First-principles data

compound & symmetry & theory & hole effective mass along b [m_0] & hole effective mass along the a axis [m_0] & effective mass of holes along c* [m_0] \\
\hline
Cl$_{7}$STa$_{3}$ & No. 8 & r2SCAN+rVV10 & 5.5 & 8.0 & 16 \\